formula  space group  system  functional  remark  result
orthorhombic Al5As3P2  Imm2  (100) face, film thickness 4.0 Å  HSE06@PBE  -  calculated energy gap 2.77 eV
β-N4Si3  -  neutral point defect O_i, in the silicon-rich limit, using a cell of 28 atoms  PBEsol+D3(BJ)  doubtful: it includes the strain energy of another functional's geometry  ΔE_f 1.30 eV